Calculated properties

With r2SCAN+rVV10, we obtain for Co_Sb (site 3 of 3) in hexagonal Sb2Te (P-3m1) (on 1 of 24 sublattice sites) a density of states within about 0.4 eV of the Fermi level of 0.268 states/eV per atom.

Calculations on La2Au4AgGa3 (C222) with r2SCAN yield a density of states within about 0.4 eV of the Fermi level of 0.542 states/eV per atom.

Calculations on neutral Va_Nb (site 5 of 6) in Nb6WC2N5 (P1) (28-atom simulation cell) with HSE06 yield a density of states within about 0.4 eV of the Fermi level of 0.220 states/eV per atom.

With PBEsol, we obtain for Zn_Cu in Pd5Cu2Sb (Fmmm) (on 1 of 8 sublattice sites) a density of states within about 0.4 eV of the Fermi level of 0.508 states/eV per atom.

Calculations on CaLaFe2O6 (R32) with PBEsol yield a density of states within about 0.4 eV of the Fermi level of 0.419 states/eV per atom, a spin polarisation near the Fermi level of -57.48 % and a largest spin moment on one atom of 2.655 μB.

With HSE06, we obtain for a neutral Se interstitial in La3GeSe2 (Immm) (30-atom cell) a density of states within about 0.4 eV of the Fermi level of 0.267 states/eV per atom.

Calculations on Y_Pd in TaPd (P4/nmm) (on 1 of 16 sublattice sites) with r2SCAN+SOC yield a density of states within about 0.4 eV of the Fermi level of 0.659 states/eV per atom.

Calculations on Cd substituting for Pd (site 6 of 7) in Pd13B2 (P-1) (1 in 26) with r2SCAN yield a density of states within about 0.4 eV of the Fermi level of 0.728 states/eV per atom.